First-principles data

At the r2SCAN level, the Mössbauer signal from 197Au nuclei in orthorhombic YAuZn in Pnma shows a quadrupole splitting (Au) of 3.34 mm/s, a field gradient Vzz (Au) of 31.2 ×10²¹ V/m² and a field gradient's asymmetry (Au) of 0.24.